formula, symmetry, system, functional, remark, result
triclinic C₂₂H₂₄CuN₄O₄, P1̄, "(111) slab, top layer a half-occupied layer of H, then a half-occupied layer of H and H", r2SCAN+rVV10, -, moment within spheres of topmost atoms (Cu) 0.63 μB
magnesium oxide (MgO), -, O-site N, r2SCAN with HSE06 band edges, -, emission width at 300 K (electron capture at charge 0) 0.72 eV
cubic lithium niobium oxide (Li₃NbO₄), I4̄3m, H interstitial, HSE06, further charges may be stable, transition level above valence band (+1/-1) 4.70 eV; transition level below conduction band (+1/-1) 0.95 eV
NaZnPO4, P21/c, interstitial Na, r2SCAN with HSE06 band edges, further charges may be stable, unpaired electrons (charge +1) 0.00; unpaired electrons (charge 0) 1